DFT (r2SCAN) run on Li2PtSi [F-43m] finished: shear modulus = 52 GPa, Young's modulus = 134 GPa